Simulation summary

Within B2GP-PLYP-D3(BJ)//ωB97X-D3(BJ), the gas-phase dissociative electron attachment e⁻ + SnEtCl → SnCl⁻ + C2H5 (remark: not checked against measurements) is found to have a thermodynamic energy threshold E<sub>thr</sub> at 0 K of 0.85 eV. the monoclinic (P21/c) phase of HfO<sub>2</sub> doped with Ce at 6.25% of cation sites in a planar arrangement filling adjacent cation layers in sequence, perpendicular to the polar phase's c axis (no applied stress or strain, modeled with a Hf<sub>30</sub>Ce<sub>2</sub>O<sub>64</sub> cell) was studied in r²SCAN, where its smallest of the three pseudocubic lattice parameters equals 5.143 angstrom, its pseudocubic lattice parameter b<sub>pc</sub>, with a<sub>pc</sub> ≤ b<sub>pc</sub> ≤ c<sub>pc</sub> equals 5.204 angstrom and its longest pseudocubic lattice parameter equals 5.325 angstrom. Within rev-vdW-DF2, atomic H adsorbed on Al-terminated θ-CuAl2(001) precovered with 9.6 Cl per nm² (in-plane cell area 1.46 nm²) (remark: the surface itself rearranges; the layer has a lower arrangement that the search missed; may include a further rebuilding of the surface) is found to have a ΔWF on adsorption of -0.01 eV and a highest adsorbate normal-mode frequency (harmonic approximation) of 1160 cm^-1. Within PBEsol, interstitial Ca diffusion in 3C-carborundum (path: the lowest for long-range travel, charge +2) (remark: a rival form or path lies close; not checked against measurements) is found to have a pressure derivative of the migration barrier, dE_m/dP of 0.8 Å3, a strain derivative of the migration barrier for biaxial strain in the (001) plane (tensile positive), minimum over orientations of -15 meV/%, a strain derivative of the migration barrier for biaxial strain in the (001) plane (tensile positive), maximum over orientations of -13 meV/%, a (∂E<sub>m</sub>/∂ε)_min over orientations, uniaxial stress along [110], tension positive of -115 meV/% and a largest (most positive) strain coefficient of the migration energy among orientations, under uniaxial tension along [110] of 99 meV/%. Within DD-RSH-CAM, a substitutional Mn impurity in carbon in Fd-3m is found to have a nearest-neighbor Mn-C distance (charge state +1) of 1.77 angstrom, a Mn dopant offset from the lattice site at q = +1 of 0.04 angstrom, a nearest-neighbor Mn-C distance (charge state 0) of 1.74 angstrom, a Mn dopant offset from the lattice site at q = 0 of 0.03 angstrom, a nearest-neighbor Mn-C distance (charge state -1) of 1.74 angstrom and a Mn dopant offset from the lattice site at q = -1 of 0.01 angstrom. the reaction Rh(CH2CHCH2)(CO)2(g) + 3 O3(g) → Rh(s) + 5/6 CH3CHCH2(g) + 5/2 CO2(g) + 3 O2(g) was studied in rev-vdW-DF2 (remark: this method missed its lab check, putting depositions too far uphill), where its reaction energy (electronic) equals -11.57 eV, its ΔG<sub>rxn</sub> (200 °C, each gas at 1 bar) equals -12.88 eV, its ΔG<sub>rxn</sub> (300 °C, each gas at 1 bar) equals -13.17 eV and its ΔG<sub>rxn</sub> (400 °C, each gas at 1 bar) equals -13.45 eV. Within transition-state theory on rev-vdW-DF2//r²SCAN+rVV10, the reaction HfCl4 → HfCl3* + Cl* at a full inhibitor layer of 2,2,6,6-tetramethyl-3,5-heptanedione (enol) (bound by Hthd → C11H19O2* + ½ H2; 1.3 per nm²), less one molecule per cell, on bare Cu(111) (1.48 nm² cell, gas at 10 Pa) (remark: not checked against measurements; the product can fall back, so it assumes a further step that takes 1 s; with estimated vibrations) is found to have a log10 of net reaction events per site per second at 150 °C, disregarding competing reactions of -1.4, a log10 of net reaction events per site per second at 250 °C, disregarding competing reactions of -3.4 and a log10 of net reaction events per site per second at 350 °C, disregarding competing reactions of -4.8. gaseous Fe(CO)4 (name: tetracarbonyliron) was studied in r²SCAN-D4//ωB97X-D3(BJ) (remark: a ground state's spin is unsure), where its AIE equals 7.74 eV. Within PBE0-D3(BJ)//ωB97X-D3(BJ), the gas-phase dissociative electron attachment e⁻ + MoCl2(NMe2) → MoCl(NMe2) + Cl⁻ (remark: not checked against measurements) is found to have a thermodynamic energy threshold E<sub>thr</sub> at 0 K of 0.78 eV. the reaction Al(hfac)(CH3)2* → Al(CH3)2* + hfac* on Ru(0001) (hfac: hexafluoroacetylacetonate) was studied in rev-vdW-DF2 (remark: this method missed its lab check; only an estimate, as no saddle converged; further bonds break past the saddle), where its barrier height from the adsorbed reactant to the transition state equals 0.83 eV and its transition-state energy relative to the gas-phase reactant equals -1.91 eV. Ruddlesden-Popper Sr4Ti3O10 with 2 Al for Ti and 1 O vacancy in 2 formula units (lowest arrangement found, stress-free, space group Amm2, the ideal Ruddlesden-Popper cell's axes a ≤ b) was studied in PBEsol (remark: the same calculation in PBEsol on the r2SCAN+rVV10 structure missed its lab check), where its ε<sub>∞</sub> along a equals 4.93, its clamped-ion permittivity along the b axis equals 4.93 and its optical permittivity ε<sub>∞</sub> along c equals 4.85. Ag3 cluster adsorbed on the bare WC(0001) surface with W termination (lowest-lying isomer found, unreacted with the support) was studied in RPBE (remark: the same calculation in r2SCAN+rVV10 missed its lab check), where its −E<sub>form</sub> per atom of the adsorbed cluster, relative to isolated adatoms (positive = stable) equals -0.03 eV, its single-atom removal energy, referenced to an isolated adatom on the surface equals 0.04 eV, its E<sub>f</sub>/atom, referenced to the bulk metal equals -0.13 eV and its cluster binding energy per atom with respect to atoms in vacuum (> 0 if bound) equals 2.14 eV. Within LDA + Landauer transport, 28.6 O atoms/nm² at the interface between CsCl-type RuAl(110) and CsCl-type RuAl(110) (bottom layer named first, in-plane close-packed directions parallel) (remark: the same calculation in r2SCAN missed its lab check on sharp joins of pure metals; an idealized interface; tunneling, so only an order of magnitude; its magnetic state is unsure; a lower structure may exist) is found to have a spin-up resistance-area product of 357 fΩ m² and a specific resistance for spin-down electrons of 357 fΩ m². a pair of neutral Si and Pd atoms in vacuum (CM-frame energies, classical scattering off the repulsive wall of the lowest electronic state found) was studied in scalar-relativistic CCSD(T) (remark: not checked against measurements), where its cross section for momentum transfer at an energy of 100 eV equals 3.60 Å². Within r²SCAN on r²SCAN+rVV10 geometries, a Cl atom (in Cl4Mo; bonded to Mo, and to 3 Mo of the surface; one of 2 alike) of the adsorbed product of the step MoCl5 → MoCl4* + Cl* on clean Mo(110) surface (adsorbed at a surface density of 0.89 × 10¹⁴ per cm²) (remark: the product may have lower forms) is found to have a Bader charge on Cl in the ground state of -0.64 e, a Bader charge of Cl with the core hole (hole charge included) of -0.10 e, a change in adsorbate Bader electron population from the ground state to the core-hole state (overestimates electron transfer) of 0.62 and a range of initial-state Cl 2p3/2 core-level shifts among like atoms (max − min) of 0.07 eV. La<sub>7</sub>Ir<sub>3</sub> in P6<sub>3</sub>mc (geometry optimized at the r²SCAN level) was studied in HSE06, where its (ρ₀λ)_a, constant mean free path equals 34.6 ×10⁻¹⁶ Ω m², its c-axis ρ₀λ figure of merit in the constant-mean-free-path approximation equals 22.2 ×10⁻¹⁶ Ω m² and its ρ×λ figure of merit (constant mean free path, from the isotropic average of the conductivity tensor) equals 29.1 ×10⁻¹⁶ Ω m².